At the r2SCAN+rVV10 level, monoclinic C<sub>10</sub>H<sub>12</sub>N<sub>2</sub>O<sub>2</sub> (P2<sub>1</sub>) shows a mean Bader basin volume (C) of 8.6 Å³, a mean Bader basin volume (H) of 6.1 Å³, a mean Bader basin volume (O) of 15.6 Å³ and a mean Bader basin volume (N) of 13.3 Å³. At the r2SCAN+rVV10 level, orthorhombic Rb<sub>2</sub>NaScBi<sub>2</sub> (Ibam) shows a mean Bader basin volume (Rb) of 33.8 Å³, a mean Bader basin volume (Na) of 11.1 Å³, a mean Bader basin volume (Sc) of 14.8 Å³ and a mean Bader basin volume (Bi) of 66.7 Å³. At the DFT-r2SCAN level, monoclinic La<sub>2</sub>RhAgAu (P2<sub>1</sub>/m) shows a mean Bader basin volume (La) of 23.2 Å³, a mean Bader basin volume (Rh) of 23.1 Å³, a mean Bader basin volume (Ag) of 22.3 Å³ and a mean Bader basin volume (Au) of 30.9 Å³. According to r2SCAN+rVV10, monoclinic Rb<sub>3</sub>ScTh<sub>2</sub>Te<sub>6</sub> (C2/m) has a mean Bader basin volume (Rb) of 29.3 Å³, a mean Bader basin volume (Sc) of 13.0 Å³, a mean Bader basin volume (Th) of 25.3 Å³ and a mean Bader basin volume (Te) of 47.7 Å³. At the DFT-r2SCAN level, Li5SiP3 (Cc) shows a mean Bader basin volume (Li) of 3.8 Å³, a mean Bader basin volume (Si) of 11.7 Å³ and a mean Bader basin volume (P) of 41.2 Å³. According to DFT-r2SCAN, monoclinic Cs<sub>2</sub>Th(NO<sub>3</sub>)<sub>6</sub> (P2<sub>1</sub>/c) has a mean Bader basin volume (Cs) of 36.5 Å³, a mean Bader basin volume (Th) of 16.3 Å³, a mean Bader basin volume (N) of 5.8 Å³ and a mean Bader basin volume (O) of 15.4 Å³. At the DFT-r2SCAN level, tetragonal LaPdGa<sub>2</sub>Al (I-4m2) shows a mean Bader basin volume (La) of 22.4 Å³, a mean Bader basin volume (Pd) of 22.3 Å³, a mean Bader basin volume (Ga) of 21.3 Å³ and a mean Bader basin volume (Al) of 11.3 Å³. According to DFT-r2SCAN, monoclinic Rh<sub>2</sub>Pt<sub>4</sub>Cu<sub>3</sub> (C2/m) has a mean Bader basin volume (Rh) of 14.3 Å³, a mean Bader basin volume (Pt) of 16.1 Å³ and a mean Bader basin volume (Cu) of 10.4 Å³. At the DFT-r2SCAN level, monoclinic Sc<sub>2</sub>Rh<sub>3</sub>Ga<sub>2</sub> (C2/m) shows a mean Bader basin volume (Sc) of 10.2 Å³, a mean Bader basin volume (Rh) of 20.8 Å³ and a mean Bader basin volume (Ga) of 14.9 Å³. According to r2SCAN+rVV10, monoclinic TlPbGeCl<sub>5</sub> (C2/c) has a mean Bader basin volume (Tl) of 32.7 Å³, a mean Bader basin volume (Pb) of 24.6 Å³, a mean Bader basin volume (Ge) of 18.8 Å³ and a mean Bader basin volume (Cl) of 32.0 Å³. According to r2SCAN+rVV10, hexagonal Ba<sub>2</sub>Zn<sub>2</sub>Bi<sub>2</sub>O (P6<sub>3</sub>/mmc) has a mean Bader basin volume (Ba) of 27.7 Å³, a mean Bader basin volume (Zn) of 17.4 Å³, a mean Bader basin volume (Bi) of 43.3 Å³ and a mean Bader basin volume (O) of 14.6 Å³. According to r2SCAN+U, orthorhombic Na<sub>2</sub>InCrF<sub>8</sub> (Cmmm) has a mean Bader basin volume (Na) of 7.8 Å³, a mean Bader basin volume (In) of 11.9 Å³, a mean Bader basin volume (Cr) of 7.7 Å³ and a mean Bader basin volume (F) of 15.6 Å³. At the DFT-r2SCAN level, monoclinic Sc<sub>5</sub>CO<sub>5</sub> (C2/m) shows a mean Bader basin volume (Sc) of 8.9 Å³, a mean Bader basin volume (C) of 15.5 Å³ and a mean Bader basin volume (O) of 14.2 Å³. At the DFT-r2SCAN level, tetragonal La<sub>2</sub>Ir<sub>3</sub>PtGa<sub>4</sub> (P-4m2) shows a mean Bader basin volume (La) of 20.6 Å³, a mean Bader basin volume (Ir) of 24.1 Å³, a mean Bader basin volume (Pt) of 21.9 Å³ and a mean Bader basin volume (Ga) of 13.6 Å³. According to DFT-r2SCAN, Ni8Si2Sb (C2/m) has a mean Bader basin volume (Ni) of 11.2 Å³, a mean Bader basin volume (Si) of 10.6 Å³ and a mean Bader basin volume (Sb) of 16.5 Å³. According to r2SCAN+rVV10, hexagonal PdIn<sub>6</sub>Sb<sub>2</sub> (P-62m) has a mean Bader basin volume (Pd) of 21.6 Å³, a mean Bader basin volume (In) of 23.5 Å³ and a mean Bader basin volume (Sb) of 31.3 Å³. According to DFT-r2SCAN, orthorhombic La<sub>2</sub>Ir<sub>3</sub>In<sub>5</sub> (Cmc2<sub>1</sub>) has a mean Bader basin volume (La) of 21.5 Å³, a mean Bader basin volume (Ir) of 26.2 Å³ and a mean Bader basin volume (In) of 20.4 Å³. At the DFT-r2SCAN level, rhombohedral Ni<sub>2</sub>PdCu<sub>3</sub> (R-3m) shows a mean Bader basin volume (Ni) of 11.3 Å³, a mean Bader basin volume (Pd) of 15.1 Å³ and a mean Bader basin volume (Cu) of 11.0 Å³. According to r2SCAN+rVV10, monoclinic C<sub>6</sub>H<sub>16</sub>I<sub>2</sub>N<sub>2</sub>Pt (C2/c) has a mean Bader basin volume (N) of 7.8 Å³, a mean Bader basin volume (H) of 6.4 Å³, a mean Bader basin volume (Pt) of 22.4 Å³, a mean Bader basin volume (C) of 8.4 Å³ and a mean Bader basin volume (I) of 47.2 Å³. According to DFT-r2SCAN, monoclinic PtGeSb (P2<sub>1</sub>/c) has a mean Bader basin volume (Pt) of 21.6 Å³, a mean Bader basin volume (Ge) of 17.1 Å³ and a mean Bader basin volume (Sb) of 23.1 Å³. At the DFT-r2SCAN level, cubic Ca<sub>2</sub>PdAg (Fm-3m) shows a mean Bader basin volume (Ca) of 14.3 Å³, a mean Bader basin volume (Pd) of 33.3 Å³ and a mean Bader basin volume (Ag) of 31.0 Å³. According to DFT-r2SCAN, rhombohedral K<sub>2</sub>EuNb<sub>6</sub>F<sub>18</sub> (R-3) has a mean Bader basin volume (K) of 20.2 Å³, a mean Bader basin volume (Eu) of 18.6 Å³, a mean Bader basin volume (Nb) of 12.4 Å³ and a mean Bader basin volume (F) of 15.1 Å³. At the DFT-r2SCAN level, V12WSn3 (Pmmm) shows a mean Bader basin volume (V) of 12.5 Å³, a mean Bader basin volume (W) of 22.1 Å³ and a mean Bader basin volume (Sn) of 22.0 Å³. At the r2SCAN+rVV10 level, monoclinic TlHoSiS<sub>4</sub> (P2<sub>1</sub>/m) shows a mean Bader basin volume (Tl) of 30.1 Å³, a mean Bader basin volume (Ho) of 15.4 Å³, a mean Bader basin volume (Si) of 5.3 Å³ and a mean Bader basin volume (S) of 29.0 Å³.